Calculated properties

When In5V2Ti4 (space group P2/m, No. 10) is calculated with DFT (r2SCAN), the elastic constant (C11) is 161 GPa, the elastic constant (C12) is 60.4 GPa, the elastic constant (C13) is 53.7 GPa, the elastic constant (C22) is 172 GPa, the elastic constant (C23) is 51.9 GPa and the elastic constant (C33) is 185 GPa.

We ran hybrid DFT (HSE06) on Ru3Ba2O10 (space group C2/m, No. 12) and found that its calculated least direct gap is 0.40 eV.

We ran hybrid DFT (HSE06) on beta-ZnPrPO (remark: 4f levels left out) and found that its calculated band gap is 1.98 eV.

When SnPdAgS4 (space group Imma, No. 74) is calculated with DFT (r2SCAN), the calculated band gap with spin-orbit coupling is 0.00 eV.